CaF2 (space group Fm-3m), Na on Ca's site
functional: HSE
shortest Na–F bond length, q = +1: 2.28 Å
distance of the Na atom from the lattice site, charge +1: 0.23 Å
shortest Na–F bond length, q = 0: 2.26 Å
distance of the Na atom from the lattice site, charge 0: 0.26 Å